[r²SCAN] tetragonal RhGa3 (No. 136): real part of the dielectric constant at a wavelength of 633 nm = 18, imaginary dielectric function ε2(633 nm) = 23
[r²SCAN] monoclinic AgMg5O6 (No. 12): density-of-states mass of conduction electrons = 7.9 m_0, conduction-band effective DOS at 300 K = 5.6e+20 cm⁻³, splitting between the lowest CB and the next like-spin CB = 2.98 eV, hole effective mass mp* = 7.5 m_0, effective hole mass for density of states calculations = 13 m_0, 300 K effective density of valence-band states NV = 1.2e+21 cm⁻³
[r2SCAN+rVV10] triclinic C16H16CdN6O8 (No. 2): me* at 3° from a = 3.4 m_0, effective mass of electrons at an angle of 8° to the crystallographic c axis = 33 m_0
[r2SCAN shifted to the HSE06 gap] monoclinic MgCdS2 (No. 12): zero-frequency electronic refractive index = 2.20, high-frequency relative permittivity = 4.83, index of refraction n for 589 nm light = 2.29, long-wavelength birefringence = 0.047, Δn(589 nm) = 0.060, Abbe's number = 17
[r²SCAN] monoclinic Ca5SnS6 (No. 12): average QTAIM charge of Ca = 1.52 e, average QTAIM charge of Sn = 1.07 e, average QTAIM charge of S = -1.45 e
[r2SCAN+U] monoclinic Eu2PuMoO6 (No. 12): shortest Mo–O bond length = 2.10 Å, shortest Pu–O bond length = 2.21 Å, shortest Eu–O bond length = 2.41 Å
[r²SCAN] tetragonal Cs5Au4I (No. 123): electron effective mass m* = 0.39 m_0
[r2SCAN+rVV10] tetragonal Ba2ZnBi5 (No. 107): formation energy per atom = -0.50 eV/atom
[r²SCAN] monoclinic Ag2ScSn3Se6 (No. 12): real part of the dielectric constant at a wavelength of 633 nm = 17, imaginary dielectric function ε2(633 nm) = 9.4
[r2SCAN with spin–orbit coupling] AgNO3 phase II: valence-band spin splitting = 0.00 meV, spin-splitting parameter α of the valence band = 0.00 eV Å, spin splitting of the conduction band = 0.00 meV, conduction-band spin-splitting coefficient α = 0.00 eV Å
[r²SCAN] orthorhombic Sc6SbSe4 (No. 63): zz component of the Sb electric-field-gradient tensor in its principal axis system = -8.44 ×10²¹ V/m², EFG asymmetry parameter η at the Sb site = 0.89, absolute value of the nuclear quadrupole coupling constant of antimony = 111 MHz, highest NQR transition frequency for Sb = 29.8 MHz
[r²SCAN] Zr3Ga7 (C2/m): intensity reflection coefficient at 450 nm = 56 %, intensity reflection coefficient at 550 nm = 56 %, intensity reflection coefficient at 633 nm = 55 %, intensity reflection coefficient at 650 nm = 54 %
[r2SCAN+rVV10] triclinic C20H6F12O12S4 (No. 2): energy separation ΔE to the next valence band = 0.68 eV
[r2SCAN+rVV10 shifted to the HSE06 gap] orthorhombic HfGeSe4 (No. 36): zero-frequency electronic refractive index = 3.01, high-frequency relative permittivity = 9.07, index of refraction n for 589 nm light = 3.45, long-wavelength birefringence = 0.344, Δn(589 nm) = 0.637, absorption threshold for vertical transitions at α = 1 μm⁻¹ = 1.69 eV
[r²SCAN] tetragonal Ca2ScRh5B2 (No. 127): imaginary dielectric function ε2 (interband only) at 0.5 eV = 107, imaginary dielectric function ε2 (interband only) at 0.75 eV = 40, imaginary dielectric function ε2 (interband only) at 1 eV = 18, imaginary dielectric function ε2 (interband only) at 1.25 eV = 16, imaginary dielectric function ε2 (interband only) at 1.5 eV = 16, imaginary dielectric function ε2 (interband only) at 2 eV = 17
[r²SCAN] hexagonal Sc3Ni2Zn3 (No. 189): width of the hyperbolic frequency range = 0.00 eV, average interband dielectric loss factor ε″ over the 800–2500 nm band = 52
[r²SCAN] Mg2PdSn (P4/mmm): ρλ along the worst axis = 13.4 ×10⁻¹⁶ Ω m²
[r2SCAN+rVV10] La4ZnSe3 (I4/mmm): width of the hyperbolic frequency range = 0.00 eV, average interband dielectric loss factor ε″ over the 800–2500 nm band = 22
[r²SCAN] monoclinic Mg3Pd6Cu (No. 11): free-carrier plasma frequency = 3.98 eV, rms band velocity at the Fermi level = 6.25 ×10⁵ m/s, ρ·λ = 20.8 ×10⁻¹⁶ Ω m², min. plasma freq. = 3.30 eV, max. plasma freq. = 4.29 eV, figure of merit ρλ along the optimal transport axis = 18.0 ×10⁻¹⁶ Ω m²
[r²SCAN] rhombohedral MgZr2 (No. 166) (remark: metallic, and in good metals electrons carry most of the heat): carrier thermal conductivity at 300 K according to the Wiedemann–Franz law = 13 W/(m·K), B/G ratio = 1.60, longitudinal acoustic velocity = 5.21 km s⁻¹, shear sound velocity = 3.04 km s⁻¹, Debye velocity = 3.37 km s⁻¹, characteristic Debye temperature Θ = 350 K, lower limit of lattice thermal conductivity = 0.77 W/(m·K)
[r2SCAN+rVV10] tetragonal Ba2Sc2Sb2As (No. 139): number of electrons in occupied 5p states per Sb atom = 4.5, centre of gravity of the occupied Sb 5p states with respect to the Fermi energy = -2.67 eV, number of electrons in occupied 4s states per As atom = 1.6, centre of gravity of the occupied As 4s states with respect to the Fermi energy = -11.58 eV, number of electrons in occupied 4p states per As atom = 4.2, centre of gravity of the occupied As 4p states with respect to the Fermi energy = -3.63 eV
[HSE06] orthorhombic C3H4N6O4 (No. 33): theoretical direct band gap = 2.55 eV, bandgap calculated with spin–orbit coupling (SOC) = 2.37 eV
[r²SCAN] orthorhombic SbAs3 (No. 59): imaginary dielectric function ε2 (interband only) at 0.5 eV = 72, imaginary dielectric function ε2 (interband only) at 0.75 eV = 51, imaginary dielectric function ε2 (interband only) at 1 eV = 37, imaginary dielectric function ε2 (interband only) at 1.25 eV = 34, imaginary dielectric function ε2 (interband only) at 1.5 eV = 28, imaginary dielectric function ε2 (interband only) at 2 eV = 22
[HSE06] triclinic Ce2CuBr8 (No. 1): theoretical Eg = 2.00 eV